First-principles data

α-aluminium oxide, Fe substituting for Al, charge -1, spin 2, about C1 symmetry, nucleus: O with 3 Al at 1.80 to 1.91 Å and 1 Fe at 2.01 Å, 2.01 Å from the atom with the most spin by PBEsol on HSE06 geometries -> isotropic ¹⁷O hyperfine constant A_iso -9.72 MHz, ¹⁷O axial hyperfine parameter b with A∥ = a + 2b -2.26 MHz, quadrupolar coupling constant χ of oxygen-17 2.05 MHz, spin density integrated over the atom's Voronoi cell 0.063 electrons
α-quartz SiO2 [P3221], B on Si's site next to N on O's site, charge +1, spin 1/2, about C1 symmetry, nucleus: O with 2 Si at 1.60 to 1.64 Å, 2.88 Å from the atom with the most spin by DFT-HSE06 -> isotropic ¹⁷O hyperfine constant A_iso -2.58 MHz, ¹⁷O axial hyperfine parameter b with A∥ = a + 2b -1.29 MHz, quadrupolar coupling constant χ of oxygen-17 -5.96 MHz, asymmetry parameter of the electric-field-gradient (EFG) tensor 0.16, spin density integrated over the atom's Voronoi cell 0.006 electrons, local p-channel spin population (PAW-sphere projection) 0.005 electrons
HfO2 [Pca21], C on O's site next to a vacancy of O, charge -1, spin 1/2, on the O site with 3 Hf at a mean 2.10 Å and the O site with 4 Hf at a mean 2.18 Å, about C1 symmetry, nucleus: O with 3 Hf at 2.06 to 2.16 Å, 2.09 Å from the atom with the most spin by PBEsol on HSE06 geometries (remark: this charge is never the stable one; the electron may be partly the host's own) -> isotropic ¹⁷O hyperfine constant A_iso -8.97 MHz, ¹⁷O axial hyperfine parameter b with A∥ = a + 2b -2.48 MHz, quadrupolar coupling constant χ of oxygen-17 1.03 MHz, spin density integrated over the atom's Voronoi cell 0.040 electrons